Computed values

1. reaction CHFBr(g) → CHF(g) + Br(g): r²SCAN-D4//ωB97X-D3(BJ) (remark: not checked against measurements) ΔE_diss(0 K) 3.11 eV